Simulation summary

Crystal; Space group; System; Theory; Average phonon linewidth-to-frequency ratio at 750 K from the Boltzmann transport equation with HSE06 [%]; Relative weight of the Wigner coherence term in κ_lat at 750 K (BTE with the HSE06 hybrid functional) [%]
Sc₇In₃N₂; #65; temperature: 750; Boltzmann equation in the hybrid HSE06; 2.52; 8.06